[ωB97M-V//ωB97X-D3(BJ)] the gas-phase silylation RhCl3 + SiHCl3 → Rh(SiCl3)Cl2 + HCl (remark: not checked against measurements; a ground state's spin is unsure): enthalpy of the singlet transition state relative to the separated reactants at 298 K = -57.2 kJ/mol
[PBE0-D3(BJ)//ωB97X-D3(BJ)] SiH(N(CH₃)₂)3(g) + SiH₂Cl₂(g) → SiHCl(N(CH₃)₂)2(g) + SiH₂ClN(CH₃)₂(g) (remark: not checked against measurements; part of the path wasn't followed, so the barrier may be higher): enthalpy of the singlet transition state relative to the separated reactants at 298 K = 34.5 kJ/mol
[ωB97M-V//ωB97X-D3(BJ)] gas-phase protolysis Ru(CH3)Cp(CO)2 + HI → Ru(CH3)I(CO)2 + CpH (remark: this method missed its lab check on activation energies): enthalpy of the singlet transition state relative to the separated reactants at 298 K = 110.7 kJ/mol
[PBE0-D3(BJ)//ωB97X-D3(BJ)] the gas-phase silylation CuI + SiH2Cl2 → Cu(SiHCl2) + HI (remark: not checked against measurements; the saddle lies below the separated products): enthalpy of the singlet transition state relative to the separated reactants at 298 K = 61.2 kJ/mol
[ωB97M-V//ωB97X-D3(BJ)] protolytic elimination of CH₃CHCH₂ from Co(CH₂CHCH₂)(CO)₃ + HI to form CoI(CO)₃ in the gas phase (remark: this method missed its lab check on activation energies): enthalpy of the singlet transition state relative to the separated reactants at 298 K = 71.4 kJ/mol
[PBE0-D3(BJ)//ωB97X-D3(BJ)] the gas-phase protolysis TaH3Cp2 + CH3SH → TaH3(CH3S)Cp + CpH (remark: the same calculation in ωB97M-V missed its lab check on activation energies; part of the path wasn't followed, so the barrier may be higher): enthalpy of the singlet transition state relative to the separated reactants at 298 K = 150.4 kJ/mol
[PBE0-D3(BJ)//ωB97X-D3(BJ)] abstraction CoH(PF₃)₄(g) + H(g) → Co(PF₃)₄(g) + H₂(g) (remark: the same calculation in ωB97M-V missed its lab check on activation energies; part of the path wasn't followed, so the barrier may be higher): ΔH‡ (298 K, doublet path, vs. separated reactants) = -70.1 kJ/mol
[ωB97M-V//ωB97X-D3(BJ)] protolytic elimination of HF from RuOF₄ + HBr to form RuOBrF₃ in the gas phase (remark: this method missed its lab check on activation energies; part of the path wasn't followed, so the barrier may be higher): enthalpy of the singlet transition state relative to the separated reactants at 298 K = 41.6 kJ/mol
[ωB97M-V//ωB97X-D3(BJ)] gas-phase reaction Hf(N(CH3)2)3Cp + SiH(NH2)3 → HfH(N(CH3)2)3 + Si(NH2)3(cyclo[CHCHCHCHCH]), second reactant: a molecular model of a hydride on nitride; surface modeled: silicon nitride (remark: not checked against measurements; the saddle lies below the separated products; another of the model's groups binds in the highest saddle, which may lie too low): enthalpy of the singlet transition state relative to the separated reactants at 298 K = 125.4 kJ/mol
[PBE0-D3(BJ)//ωB97X-D3(BJ)] protolytic elimination of CH₄ from Sn(CH₃)₄ + HBr to form Sn(CH₃)₃Br in the gas phase (remark: the same calculation in ωB97M-V missed its lab check on activation energies): enthalpy of the singlet transition state relative to the separated reactants at 298 K = 59.8 kJ/mol
[ωB97M-V//ωB97X-D3(BJ)] TaBr₅ + CH₃CH(CH₃)OH → Ta(CH₃CH(CH₃)O)Br₄ + HBr (protonolysis, gas phase) (remark: this method missed its lab check on activation energies): enthalpy of the singlet transition state relative to the separated reactants at 298 K = -21.1 kJ/mol
[CCSD(T)//ωB97X-D3(BJ)] the gas-phase protolysis GeH4 + CH3C(O)OH → GeH3OC(CH3)(O) + H2 (remark: the same calculation in ωB97M-V missed its lab check on activation energies; its basis overbinds saddles with such heavy atoms, so the barrier is probably too low): enthalpy of the singlet transition state relative to the separated reactants at 298 K = 157.2 kJ/mol
[PBE0-D3(BJ)//ωB97X-D3(BJ)] protolytic elimination of HF from RuF₅ + CH₃OH to form Ru(CH₃O)F₄ in the gas phase (remark: the same calculation in ωB97M-V missed its lab check on activation energies; the saddle lies below the separated products): H(TS) − H(separated reactants) at 298 K on the quartet path = -89.8 kJ/mol
[ωB97M-V//ωB97X-D3(BJ)] the gas-phase protolysis Mo((CH3)3CN)2Cl2 + HI → Mo((CH3)3CN)2ClI + HCl (remark: this method missed its lab check on activation energies): enthalpy of the singlet transition state relative to the separated reactants at 298 K = 34.4 kJ/mol
[CCSD(T)//ωB97X-D3(BJ)] the gas-phase ligand exchange MoH3Cl + SiH4 → MoH4 + SiH3Cl (remark: not checked against measurements; the saddle lies below the separated products; its basis overbinds saddles with such heavy atoms, so the barrier is probably too low): activation enthalpy at 298 K relative to the separated reactants on the triplet surface = 60.0 kJ/mol
[PW6B95-D3(BJ)//ωB97X-D3(BJ)] the gas-phase protolysis Ru(NH2)F4 + NH3 → Ru(NH2)2F3 + HF (remark: the same calculation in ωB97M-V missed its lab check on activation energies): ΔH‡ (298 K, doublet path, vs. separated reactants) = -34.9 kJ/mol